Q: What does r²SCAN give for InAlAsSb (P3m1, #156)?
A: The theoretical band gap is 0.0 eV.

Q: What does LDA give for a sheet of GeCrTe3 (remark: doubtful: the gap is so narrow that the bands may be crossed or inverted)?
A: The theoretical band gap is 0.0 eV.